Formula  Space group  Functional  Calculated band-gap energy [eV]
GeSi3  P21/m  DFT-HSE06  0.82